crystal & symmetry & case & method & remark & result \\
\hline
beta-trisilicon tetranitride & - & H in an interstitial position (Hᵢ), μ_tot(q = 0) = 1 μB, μ_tot(q = -1) = 0 μB, q = -1 in a metastable atomic configuration & HSE06 & one charge is never the lowest (negative U); other motions may carry the capture; one vibration describes it poorly; such barriers missed their lab check, and real ones can be far lower & Marcus capture barrier (electron capture at charge 0) 0.18 eV \\
diamond cubic Si & Fd-3m & vacancy of Si, net spin 0 μB at charge 0 and 1 μB at charge -1 & HISS & the spin is unsure; a lower electronic state was found; such barriers missed their lab check, and real ones can be far lower & Marcus capture barrier (electron capture at charge 0) 0.07 eV; Marcus capture barrier (hole capture at charge -1) 0.52 eV \\
α-quartz SiO2 & P3221 & Hf on Si's site next to a vacancy of O, net spin 0 μB at charge 0 and 1 μB at charge -1 & DD-r²SCAN & the same atoms are lower as another defect; such barriers missed their lab check, and real ones can be far lower & Marcus capture barrier (electron capture at charge 0) 0.11 eV \\
monoclinic hafnium(IV) oxide & - & Na atom occupying a Hf lattice site (Na_Hf), μ_tot(q = 0) = 1 μB, μ_tot(q = -1) = 0 μB, q = 0 in a metastable atomic configuration & DD-r²SCAN & from an extrapolated curve; such barriers missed their lab check, and real ones can be far lower & Marcus capture barrier (electron capture at charge 0) 2.14 eV \\
4H-carborundum & P6₃mc & P-H pair (P_Si–Hᵢ), h configuration on the Si sublattice, M(q = +2) = 0 μ_B, M(q = +1) = 1 μ_B, with the q = +2 state metastable & HSE06 & one charge is never the lowest (negative U); the pair isn't bound at some charges; one vibration describes it poorly; from an extrapolated curve; such barriers missed their lab check, and real ones can be far lower & Marcus capture barrier (electron capture at charge +2) 0.00 eV; Marcus capture barrier (hole capture at charge +1) 0.00 eV \\
alpha-Al2O3 & R-3c & Ir on Al's site, net spin 0 μB at charge 0 and 1 μB at charge -1 & DD-r²SCAN & such barriers missed their lab check, and real ones can be far lower & Marcus capture barrier (electron capture at charge 0) 0.11 eV \\
germanium-I & - & substitutional Cu (Cu_Ge), spin-polarized, total moment 1 μB at charge state 0 and 2 μB at charge state -1 & HISS & the spin is unsure; the carrier changes its orbital on the way; such barriers missed their lab check, and real ones can be far lower & Marcus capture barrier (hole capture at charge -1) 0.07 eV \\
zinc-blende SiGe & - & Y atom occupying a Si lattice site (Y_Si), ordered alloy, total magnetic moment 1 μB for q = 0 and 0 μB for q = -1 & r²SCAN & such barriers missed their lab check, and real ones can be far lower & Marcus capture barrier (hole capture at charge -1) 0.00 eV \\
alpha-gallium mononitride & - & antisite N on the Ga sublattice (N_Ga), spin-polarized, total moment 1 μB at charge state +3 and 0 μB at charge state +2 & DD-r²SCAN & such barriers missed their lab check, and real ones can be far lower & Marcus capture barrier (electron capture at charge +3) 1.99 eV; classical capture barrier from the configuration-coordinate curves (hole capture at charge +2) 0.00 eV; Marcus capture barrier (hole capture at charge +2) 0.00 eV \\
cubic gallium monoarsenide & - & Mn atom occupying a Ga lattice site (Mn_Ga), spin-polarized, total moment 4 μB at charge state 0 and 5 μB at charge state -1 & HISS & depends on the cell's size; such barriers missed their lab check, and real ones can be far lower & Marcus capture barrier (hole capture at charge -1) 0.02 eV \\
wurtzite ZnO & P63mc & Li on Zn's site, net spin 1 μB at charge 0 and 0 μB at charge -1 & DD-r²SCAN & this level is far from its measurements; from an extrapolated curve; such barriers missed their lab check, and real ones can be far lower & Marcus capture barrier (electron capture at charge 0) 0.67 eV; classical capture barrier from the configuration-coordinate curves (hole capture at charge -1) 0.02 eV; Marcus capture barrier (hole capture at charge -1) 0.04 eV \\
indium gallium zinc oxide (InGaZnO₄) & P2/m & N atom occupying an O lattice site (N_O), cation-ordered structure, O site coordinated by 2 Ga + 2 Zn, average distance 2.03 Å, total magnetic moment 2 μB for q = +1 and 1 μB for q = 0, metastable configuration for q = +1 & HSE06 & one charge is never the lowest (negative U); from an extrapolated curve; such barriers missed their lab check, and real ones can be far lower & Marcus capture barrier (electron capture at charge +1) 1.28 eV; classical capture barrier from the configuration-coordinate curves (hole capture at charge 0) 0.05 eV; Marcus capture barrier (hole capture at charge 0) 0.06 eV \\
β-gallium sesquioxide & - & interstitial Ga (Gaᵢ), spin-polarized, total moment 1 μB at charge state +2 and 0 μB at charge state +1 & DD-r²SCAN & one charge is never the lowest (negative U); such barriers missed their lab check, and real ones can be far lower & Marcus capture barrier (electron capture at charge +2) 0.00 eV \\
hexagonal lanthanum sesquioxide & P-3m1 & La-site vacancy (V_La), μ_tot(q = -1) = 0 μB, μ_tot(q = -2) = 1 μB, q = -2 in a metastable atomic configuration & HISS & a lower electronic state was found; one charge is never the lowest (negative U); the carrier changes its orbital on the way; one vibration describes it poorly; such barriers missed their lab check, and real ones can be far lower & Marcus capture barrier (electron capture at charge -1) 0.00 eV \\
C & Fd-3m & Ga on C's site, net spin 2 μB at charge +1 and 1 μB at charge 0 & DD-r²SCAN & such barriers missed their lab check, and real ones can be far lower & Marcus capture barrier (hole capture at charge 0) 0.00 eV \\
wurtzite AlN & P63mc & Y on Al's site next to a vacancy of Al, net spin 2 μB at charge +1 and 3 μB at charge 0, in a metastable form at charge +1 & DD-r²SCAN & the same atoms are lower as another defect; may be a broken-symmetry spin state; the spin is unsure; such barriers missed their lab check, and real ones can be far lower & Marcus capture barrier (hole capture at charge 0) 0.14 eV \\